At the PBE+U level, CsCrFe4O7 (Cmc21) shows a magnetic moment per atom of 0.23 Bohr magnetons per atom.
According to r2SCAN0, MgNa2GeO4 (#25) (fixed Na2CdGeO4 cell) has a calculated minimum direct band gap of 2.460 eV.
According to PBE, Mo4CoNi (R-3m) (at 3 GPa) has a (V − V0)/V0 of -1.725 %.
At the RPBE level, PbMnO3 (#167) (at a pressure of 2.5 GPa) shows a DOS near EF (about ±0.2 eV) of 0.264 states/eV per atom, a degree of spin polarisation around EF of 93.60 % and a largest on-site spin moment of 2.561 μ_B.